compound & space group & case & functional & remark & result \\
\hline
ordered Hf0.5Zr0.5O2 & Pc, No. 7 & carbon replacing oxygen complexed with strontium replacing hafnium, polar orthorhombic phase, alternating Hf and Zr (001) planes, 0 charge state, 3-fold coordinated O site, C1 symmetry & HSE06 at r2SCAN's lattice & the structure may be metastable in r2SCAN & mean C–O distance (defect C to 2 O neighbours) 1.483 angstrom \\
Cl-terminated Ge(001)-(2×1) & - & reaction SiH2(g) + Cl* → SiH2Cl* (insertion in a surface bond) at a surface Ge atom, in-plane supercell area 2.56 nm² & RPBE//r2SCAN+rVV10 & not checked against measurements; a structure isn't fully relaxed; other bonds change too & reaction energy from separated reactants to product -2.70 eV \\
4H-SiC & - & boron replacing carbon complexed with oxygen replacing carbon, 4H polytype, charge 0, Cs symmetry, atom: the defect's B, with 4 Si as neighbours & r2SCAN & - & on-site IFC along the stiffest principal axis (rest of the lattice fixed) 28.8 eV/Å²; self-force constant along the middle principal axis with the rest of the lattice frozen 27.0 eV/Å²; self-force constant along the softest principal axis with the rest of the lattice frozen 21.8 eV/Å² \\
vitreous La2Si2O7 & - & reaction Si-O + NH3 → Si-NH2 + H-O of one molecule with one Si-O bond, for one 1.63 Å Si–O bond chosen for a low-energy transition state, attacked Si bonded to 4 O, leaving O bonded to 1 Si and 2 La at 100° and 130° to that bond & r2SCAN+rVV10 & a learned potential made the glass; other bonds change too; includes a lasting rearrangement of the glass & ΔZPE of the pre-reaction complex (vs. free molecule + bare glass) 0.10 eV; ZPE correction to the reaction energy (from the gas-phase molecule and pristine glass) 0.10 eV \\
polar orthorhombic (Pca21) Hf0.5Zr0.5O2 with Y on 12.5% of the cation sites and compensating vacancies on 3.12% of the O sites & - & (111) film, 0% biaxial strain, Hf14Zr14Y4O62 SQS cell, homogeneous polarization switching via Pbcm with O crossing the cation planes & r2SCAN+rVV10 & this method missed its lab check; real films switch at far lower fields & intrinsic switching field from the maximum slope of the energy path, forward 21.7 MV/cm; intrinsic switching field from the maximum slope of the energy path, backward 29.5 MV/cm \\
A-type La2O3 & - & silicon replacing lanthanum complexed with interstitial hydrogen, charge +1, spin 1/2, about C1 symmetry, nucleus: La with 7 O at 2.32 to 2.86 Å, 3.79 Å from the atom with the most spin & HSE06 & hardly checked against measurements for such a metal; this charge is never the stable one; probably depends on the cell's size; the orbital term is left out, and may be large; the isotropic part lacks core polarization & ¹³⁹La Fermi contact hyperfine coupling 84.6 MHz; anisotropic ¹³⁹La hyperfine coupling constant b (A∥ = a + 2b) 4.59 MHz \\
amorphous InGaO_x (In/Ga = 3/1) & - & O atom (of a hydroxyl; neighbours In at 2.25 Å (which has 6 O), In at 2.25 Å (6 O), In at 2.63 Å (6 O); H at 0.972 Å; 0.97 Å from the defect) at interstitial H (charge +1; as a hydroxyl; nearest metals Ga at 2.5 Å, In at 2.5 Å, In at 2.6 Å, In at 2.6 Å and In at 3.1 Å) & HSE06 on r2SCAN geometries & such values missed their lab check; a learned potential made the glass & ¹⁷O NMR quadrupolar coupling parameter C_Q -5.71 MHz; asymmetry parameter of the nuclear quadrupole interaction 0.47 \\
bilayer of GaSe-type GaInS2 (S-In-Ga-S from the bottom) on GaSe with its upper layer shifted 1/6 of the cell's long diagonal from AbbA AccA stacking & - & sites lettered from the bottom, anions in capitals, strained to a common lattice, AbbA BaaB is at 1/3 & r2SCAN+rVV10 & not checked against measurements & ΔE w.r.t. AbbA BaaB stacking 42.53 meV per unit cell; perpendicular distance between facing atomic planes of neighbouring layers 3.556 angstrom; Δφ (electrostatic potential in vacuum, above minus below) 334.4 mV \\
α-cristobalite SiO2(101) with 4.9 single silanols per nm² & - & band of the rock of CH3 bonded to Si (mixed with the antisymmetric Si-C stretch of CH3 bonded to Si; the 3rd highest in wavenumber of 3 such; 2 modes per cell) at the reacting site before the step O-SiMe3* + Sn(NMe2)4 → O-Sn(NMe2)3* + SiMe3(NMe2) (earlier: SiMe3(NMe2) binds at O-H and loses NMe2 as HNMe2), 1.6 nm² cell & PBEsol & not checked against measurements; rough, from few k-points & sum of the two in-plane components of the infrared intensity per cell 60 km/mol \\
a bilayer of GaSe-type Ga2SSe (Se-Ga-Ga-S from the bottom) on GaS in AbbA CaaC stacking & - & sites lettered from the bottom, anions in capitals, strained to a common lattice & LDA & not checked against measurements & absolute VBM position (referenced to the vacuum above) -6.079 eV; conduction band edge Ec relative to the vacuum level on the upper side -4.291 eV \\
the reaction Ru(Me-amd)2(CO)2* → Ru(CH3NC(CH3)NCH2)(Me-amd)(CO)2* + H* on Al-terminated RuAl(100) precovered with 2.5 CH3 per nm² & - & 1.61 nm² cell, Me-amd: N,N'-dimethylacetamidinate & r2SCAN+rVV10//rev-vdW-DF2 & the same calculation in rev-vdW-DF2 missed its lab check on clean surfaces' barriers; the barrier may be far too high, as the path may not begin at the reactant's lowest pose; it binds differently on the clean surface & change in transition-state energy from the clean surface, with both energies relative to the gas -0.62 eV \\
ZnSe & - & bismuth replacing zinc & r2SCAN with HSE06 band edges & a further charge may be stable & upper limit of the stable charge-state range 1 e; minimum stable charge state 0.00 e \\